{"compound": "AgIn", "space_group": "R-3m", "method": "LDA", "density of states within about 0.2 eV of the Fermi energy [states/eV per atom]": 0.326, "mean Fermi velocity ⟨vF⟩ [10⁵ m/s]": 12.12}